Computed values

Task: estimate the DFT-r2SCAN result for a Br_O center in anatase titania (space group I4_1/amd).
Answer: shortest Br–Ti separation, defect charge +1 2.39 Å and displacement of Br from the lattice site in charge state +1 0.83 Å